Calculated properties

[r2SCAN+rVV10//rev-vdW-DF2] MoCl2 adsorbed on Mo(110) precovered with 6.2 I per nm², 1.12 nm² cell (remark: the same calculation in rev-vdW-DF2 missed its lab check on clean surfaces): formation energy relative to Mo(s), HCl(g) and H2(g) = -1.34 eV, ΔE_ads relative to the clean surface (positive = weaker adsorption) = 1.75 eV
[optB88-vdW//rev-vdW-DF2] reaction CH3NC(CH3)NCH2* + O* → CH3NC(CH3)NCH* + OH* on the Ru(10-15) surface (remark: not checked against measurements): reaction energy E_rxn, non-interacting separate adsorbates = 0.41 eV
[HSE06] theta-Al2O3 (C2/m), vacancy of Al, charge -2, spin 1/2, on the Al site with 4 O at a mean 1.77 Å, about Cs symmetry, nucleus: Al with 4 O at 1.75 to 1.80 Å, 3.13 Å from the atom with the most spin, mean of 2 alike (remark: the isotropic part lacks core polarization): principal ²⁷Al hyperfine coupling of smallest magnitude = 0.03 MHz, intermediate-magnitude principal component of A(²⁷Al) = -1.67 MHz, largest-magnitude principal value of the ²⁷Al hyperfine tensor = -1.73 MHz
[r2SCAN+rVV10] polar orthorhombic (Pca21) HfO2 with Sr on 3.12% of the cation sites and compensating vacancies on 1.56% of the O sites, (001) thin film under -2% biaxial strain, one quasirandom Hf31SrO63 supercell (remark: not checked against measurements): a-axis length = 5.138 Å, lattice constant b = 4.922 Å, c-axis lattice parameter = 5.135 Å
[r2SCAN] amorphous In-Ga-Zn-O (In:Ga:Zn = 10:1:1), O atom (bonded to 3 In; 2.75 Å from the defect) at interstitial H (charge -1; as H on metal; nearest metals In at 1.8 Å, In at 2.7 Å, In at 2.7 Å, In at 3.1 Å and In at 3.1 Å) (remark: such values missed their lab check; a learned potential made the glass; usually not the lowest form at this charge): nuclear quadrupole coupling constant C_Q of ¹⁷O = 3.97 MHz, EFG asymmetry parameter η = 0.64
[r2SCAN on r2SCAN+rVV10 geometries] amorphous SiO2 with 4.1 F atoms/nm², surface Si atom (bonded to 3 O, and to O of the adsorbate; 3.3 Å below the adsorbate-free surface's top heavy atom) beside reacted Hf(OMe)4 (split into C3H9HfO3 (on O) and CH3O (on Si)), at a coverage of 0.69/nm² (remark: one small patch, and a learned potential made the glass; the surface is metastable, as it has a lower form; other products may be lower): ground-state Bader charge of Si = 3.22 e, final-state partial charge on Si from Bader analysis, including the charge of the core hole = 3.48 e
[r2SCAN on PBEsol geometries] Ir (Fm-3m), Mg solute substituting for Ir at the edge dislocation with Burgers vector 1/2⟨110⟩, b = 1/2⟨110⟩, line direction ⟨112⟩, slip plane (111), defect spacing of 9.4 Å along the line (remark: this method missed its lab check in other metals): E_b to the dislocation, positive if attractive = 0.81 eV
[PBEsol on r2SCAN+rVV10 geometries] perovskite SrTiO3 with 1 La and 1 Na both substituting for Sr per 8 formula units, zero-stress geometry in C2, lowest-energy atomic arrangement found, axes chosen so that a_pc ≤ b_pc ≤ c_pc (remark: not checked against measurements): mean O Born charge Z* parallel to a = -3.24 e, average Z*_bb(O) = -3.24 e, average dynamical effective charge of oxygen in the c direction = -3.24 e